Calculated properties

Mg3MnN2O (P4/mmm, #123) by TM -> magnetic moment per atom 0.4 μB per atom
Fe6CoPtNi4 (Amm2, #38) by DFT (PBEsol) -> magnetic moment per atom 1.7 μB per atom